Calculated properties

Crystal; Space group; Theory; Result
La8Ga2Sn; C2/m; r2SCAN meta-GGA; "average atomic basin volume of lanthanum from Bader analysis 29.7 Å³; average atomic basin volume of gallium from Bader analysis 31.1 Å³; average atomic basin volume of tin from Bader analysis 42.7 Å³"
Sr3RhTi2O9; P-3m1; r2SCAN meta-GGA; "average atomic basin volume of strontium from Bader analysis 15.5 Å³; average atomic basin volume of rhodium from Bader analysis 10.2 Å³; average atomic basin volume of titanium from Bader analysis 6.7 Å³; average atomic basin volume of oxygen from Bader analysis 12.1 Å³"
YZrSi; P4/nmm; r2SCAN meta-GGA; "average atomic basin volume of yttrium from Bader analysis 17.4 Å³; average atomic basin volume of zirconium from Bader analysis 18.9 Å³; average atomic basin volume of silicon from Bader analysis 32.2 Å³"
Na2MgBr4; Cmmm; r2SCAN+rVV10; "average atomic basin volume of sodium from Bader analysis 9.3 Å³; average atomic basin volume of magnesium from Bader analysis 6.1 Å³; average atomic basin volume of bromine from Bader analysis 40.9 Å³"
Cs2TlPu3O12; C2/m; r2SCAN+U; "average atomic basin volume of cesium from Bader analysis 38.2 Å³; average atomic basin volume of thallium from Bader analysis 17.5 Å³; average atomic basin volume of plutonium from Bader analysis 14.0 Å³; average atomic basin volume of oxygen from Bader analysis 15.8 Å³"
Mg3Rh; P63/mmc; r2SCAN meta-GGA; "average atomic basin volume of magnesium from Bader analysis 7.5 Å³; average atomic basin volume of rhodium from Bader analysis 51.8 Å³"
Y2MgNi2; Immm; r2SCAN meta-GGA; "average atomic basin volume of yttrium from Bader analysis 17.5 Å³; average atomic basin volume of magnesium from Bader analysis 8.9 Å³; average atomic basin volume of nickel from Bader analysis 27.8 Å³"
Ge11Si18As3; P1; r2SCAN meta-GGA; "average atomic basin volume of germanium from Bader analysis 22.7 Å³; average atomic basin volume of silicon from Bader analysis 19.5 Å³; average atomic basin volume of arsenic from Bader analysis 27.6 Å³"
NaHCl2; R-3m; r2SCAN meta-GGA; "average atomic basin volume of sodium from Bader analysis 9.5 Å³; average atomic basin volume of hydrogen from Bader analysis 2.8 Å³; average atomic basin volume of chlorine from Bader analysis 36.1 Å³"
Na3La5Cl18; P-6; r2SCAN+rVV10; "average atomic basin volume of sodium from Bader analysis 10.0 Å³; average atomic basin volume of lanthanum from Bader analysis 19.5 Å³; average atomic basin volume of chlorine from Bader analysis 28.0 Å³"
LaMg16Al12; I-43m; r2SCAN meta-GGA; "average atomic basin volume of lanthanum from Bader analysis 23.2 Å³; average atomic basin volume of magnesium from Bader analysis 8.4 Å³; average atomic basin volume of aluminum from Bader analysis 35.5 Å³"
TaIrAu; Imm2; r2SCAN meta-GGA; "average atomic basin volume of tantalum from Bader analysis 12.6 Å³; average atomic basin volume of iridium from Bader analysis 18.2 Å³; average atomic basin volume of gold from Bader analysis 17.8 Å³"